First-principles data

Task: estimate the ωB97M-V//ωB97X-D3(BJ) result for the gas-phase dissociative electron attachment e⁻ + TiCl(NMe2)2 → Ti(NMe2)2⁻ + Cl (remark: not checked against measurements).
Answer: reaction threshold energy from thermochemistry at 0 K 4.75 eV

Task: estimate the PBEsol result for aluminum-doped wurtzite Zn0.67Mg0.33O (12.5% of the cation sites) with 6.25% compensating cation vacancies (zero pressure, one Zn23Mg16Al6O48 SQS, single-domain state) (remark: the same calculation in r2SCAN+rVV10 missed its lab check).
Answer: piezo coefficient d33 19.8 pm/V, piezo coefficient d31 -8.2 pm/V, piezo coefficient d15 -10.3 pm/V and effective piezoelectric coefficient d33,f of a clamped film along c 10.41 pm/V